DFT results

According to r2SCAN + T-matrix and Boltzmann transport, Cu on Sn's site in rutile SnO2 (space group P42/mnm) (charge -1, 2 unpaired electrons, no free-carrier scattering, 1e20 defects/cm³, averaged over directions) (remark: this method missed its lab check on dopants that give free carriers; the defect's scattering is probably a little low; leaves out scattering by the defect's spin or reorientation) has a lattice contribution to thermal conductivity at 300 K including boundary scattering with L$_b$ = 20 nm of 11.0 W m-1 K-1, a lattice contribution to thermal conductivity at 300 K including boundary scattering with L$_b$ = 100 nm of 20.3 W m-1 K-1 and a lattice contribution to thermal conductivity at 300 K including boundary scattering with L$_b$ = 1000 nm of 31.9 W m-1 K-1.
According to ωB97M-V/SMD//B3LYP-D4, intermediate 2 for H$_3$O⁺-promoted hydrolysis of the Ge–O bond of Ge(OH)$_3$–OGe(OH)$_3$, a cluster model of GeO$_2$, in water (2 further explicit waters, etchant at 1 mol/L, associative path; at this point: adduct) has a Ge-O Wiberg bond order (bond to the leaving group) of 0.44, an IAO charge on the central Ge atom of 1.76 e and an IAO charge on the leaving O of -0.79 e.
According to RPBE, Mo diffusion along the Σ5 (210)[001] symmetric tilt grain boundary in fcc Ir (remark: the same calculation in r2SCAN missed its lab check) has an activation energy for diffusion along [001] (including any defect formation energy) of 2.70 eV, an activation energy for diffusion along [1-20] (including any defect formation energy) of 3.04 eV, a minimum activation energy over directions, referenced to bulk diffusion of -1.67 eV and an activation enthalpy of s·δ·D$_{gb}$ relative to volume diffusion, lowest-energy direction of -1.75 eV.
At the RPBE at r2SCAN's lattice level, a H interstitial in ZnTe (charge +1, C3v symmetry, local vibrational mode: the highest of 2, mainly a stretch of Te-H) shows an ω$_{harm}$ (64-site cell, 1 k-point) of 1891 cm⁻¹.
At the r2SCAN on HSE06 geometries level, the H–Ti complex (H$_\text{i}$–Ti$_\text{Al}$) in AlN (charge -1, spin 1/2, about Cs symmetry, nucleus: Ti with 1 H at 1.73 Å and 4 N at 1.99 to 2.13 Å, part of the defect and with the most spin) (remark: not checked against measurements) shows a quadrupole coupling constant eQV_zz/h for titanium-47 of -55.8 MHz.
At the rev-vdW-DF2 level, Ga substituting for Mo in free-standing monolayer 2H-MoSe$_2$ (remark: not checked against measurements) shows a formation energy when neutral (from solid Ga and bcc Mo) of 4.02 eV.
According to HSE, substitutional Sc on the Ge site in rutile GeO$_2$ (charge 0, spin 1/2, about Cs symmetry, nucleus: Sc with 6 O at 1.96 to 2.16 Å, part of the defect, 2.16 Å from the atom with the most spin) (remark: not checked against measurements) has a C$_Q$(⁴⁵Sc) of -23.6 MHz and a η$_{EFG}$ of 0.37.
According to GGA-PBEsol, the Ru monomer on Ta(110) with a quarter of the first-layer atoms replaced by Co (remark: the same calculation in r2SCAN+rVV10 missed its lab check on metal adatoms; the adatom is metastable, as it's lower once it enters or rearranges the surface; it's partly embedded in the top layer; the added element's arrangement is assumed) has an adsorption energy referenced to the isolated gas-phase atom (negative if bound) of -7.595 eV.
According to LAK on r2SCAN geometries, an O atom (bonded to 3 In and 1 Ga at 1.86 to 2.29 Å) in a-InGaZnO (In:Ga:Zn = 1:2:1) (defect-free, melt-quenched sample 8) (remark: such values missed their lab check; a learned potential made the glass) has a ¹⁷O C_Q of 1.65 MHz.
According to r2SCAN molecular dynamics, the recoil ejection of Cu from the surface of initially bare Cu(111), then modified (added O: 9.1 per nm²) (kick along the outward normal to the Cu atom, which has 6 Cu-Cu and 2 Cu-O bonds to the surface and lies 0.75 Å below the highest atom, 0.66 nm² cell at 0 K) (remark: not checked against measurements; may be off, as the trajectory didn't conserve energy well) has an estimated kinetic energy remaining in the outward motion of Cu once free of the surface, given a recoil of 7.825 eV of 0.54 eV.
According to RPBE//rev-vdW-DF2, CO/Si-terminated TaSi$_2$(10-12) with an O precoverage of 5.9 nm⁻² (1.53 nm² surface supercell) (remark: the same calculation in rev-vdW-DF2 missed its lab check on clean surfaces; the surface itself rearranges) has an adsorption energy (negative values indicate binding) of -1.10 eV and an E$_{ads}$ − E$_{ads}$(clean surface), positive if weaker of -0.07 eV.
According to r2SCAN on HSE06 geometries, Ge on Si's site next to interstitial Cu in diamond cubic Si (space group Fd-3m) (charge 0, spin 1/2, about C2v symmetry, nucleus: Si with 4 Si at 2.35 Å, 4.77 Å from the atom with the most spin, mean of 2 alike) (remark: probably depends on the cell's size) has a Voronoi atomic spin population ρ of 0.030 electrons.